dried amorphous SiO2, with strained, exposed Si and 1.4 free OH per nm², O atom (bonded to C, and to Si of the surface) of intact adsorbed HCOOH, coverage 0.69 per nm² | r2SCAN+rVV10 (remark: one small patch, and a learned potential made the glass; the surface is metastable, as it has a lower form; at best metastable, as a reacted form is lower) | r(O-C) 1.24 Å | r(O_ads–Si_surf) 1.87 Å | height h above the top non-H atom of the adsorbate-free slab 0.2 Å
bare W(110), reaction Mo(NMe2)4 → Mo(NMe2)3* + NMe2* (Mo(NMe2)4 = tetrakis(dimethylamido)molybdenum) at a full inhibitor layer of acetylacetone (enol) (bound by Hacac → C5H7O2* + ½ H2; 2.7 per nm²), less one molecule per cell,, 1.48 nm² cell, gas at 10 Pa | transition-state theory on r2SCAN+rVV10 (remark: not checked against measurements; from a constrained structure, not a true saddle; the product can fall back, so it assumes a further step that takes 1 s; the top may be a constrained point on the way into the layer; with estimated vibrations) | log10 of net reaction events per site per second at 150 °C, disregarding competing reactions -13.3 | log10 of net reaction events per site per second at 250 °C, disregarding competing reactions -14.2 | log10 of net reaction events per site per second at 350 °C, disregarding competing reactions -14.8
NH2O⁻-mediated Si–O bond scission in the SiO2 model cluster Si(OSiH3)(OH)2-OSiH3 in water, 3 further explicit waters, etchant at 1 mol/L, associative path | r2SCAN-D4/SMD//B3LYP-D4 (remark: this method missed its lab check; the change with temperature is unreliable) | log10 of the per-bond transition state theory rate in s⁻¹ at 80 °C in 1 M etchant 3.6
indium phosphide [F-43m], under a constant hydrostatic tension of 2 GPa, in tension along [100], other stresses relaxed, stress and strain counted from the hydrostatic state | r2SCAN | transverse strain ε⊥ orthogonal to [010] and the load under an applied tensile strain of 30% -5.3 % | transverse strain ε⊥ orthogonal to [010] and the load under an applied tensile strain of 32.5% -5.7 % | transverse strain ε⊥ orthogonal to [010] and the load under an applied tensile strain of 35% -6.1 % | transverse strain ε⊥ orthogonal to [010] and the load under an applied tensile strain of 37.5% -6.5 % | transverse strain ε⊥ orthogonal to [010] and the load under an applied tensile strain of 40% -7.2 %